Calculated properties

Within PET-MAD-S 1.6 (machine-learned potential), cubic As1 Bi1 Cu6 S8 (F$\bar{4}$3m) is found to have a VRH shear modulus G of 20.94 GPa, a Young's modulus (Voigt–Reuss–Hill average) of 57.51 GPa, a highest Gamma-point phonon wavenumber of the calculated cell of 308.0 cm-1, an energy of mixing ΔE$_{mix}$ (reference states: Cu$_3$AsS$_4$ and Cu$_3$BiS$_4$, both in space group P$\bar{4}$3m) of 17.17 meV per atom, a Hill-averaged Poisson ratio of 0.374 and an aggregate compressional wave velocity V$_P$ of 4.573 km s⁻¹.
Within DFT (r2SCAN), neutral He at an interstitial site (He$_\text{i}$) in tetragonal Ag1 Cr2 S4 (I4$_1$/amd) (28-site supercell, all Δμ = 0 relative to the elemental phases) (remark: doubtful: the cell, or its vacuum, may be too small for this result) is found to have a defect formation enthalpy ΔH$_f$ of 1.95 eV.
Within DFT (r2SCAN), a neutral Ge-on-Al antisite in Co2AlGe (Fm-3m) (32-atom cell, from the pure elements) is found to have a defect formation enthalpy ΔH$_f$ of 1.42 eV.
the monoclinic Cr3 O8 Zn2(100) surface (C2/m) (9.5 Å thick) was studied in DFT (LDA) (remark: doubtful: it includes the strain energy of another functional's geometry), where its E$_{surf}$ equals 0.69 J/m^2.
Y2Ni2Ga (Immm) was studied in hybrid DFT (HSE06), where its electronic DOS in a window of about ±0.2 eV centered on the Fermi energy equals 0.445 states/eV per atom.
the hexagonal Po1 Ti1(11$\bar{2}$0) surface (P6$_3$/mmc) (7.4 Å thick) was studied in TM (remark: doubtful: it includes the strain energy of another functional's geometry), where its E$_{surf}$ equals 0.76 J/m^2.
Pb substituting for Mo in La2MoO6 (I41/acd) (1 in 4) was studied in DFT-PBEsol, where its total spin moment per cell equals 2 μB and its largest local magnetic moment (spin contribution) equals 0.162 μB.
Within DFT (r2SCAN), the orthorhombic Br3 Fe1 Tl1(010) surface (Pnma) (5.7 Å thick) is found to have a largest local magnetic moment (spin contribution) of 3.617 μB.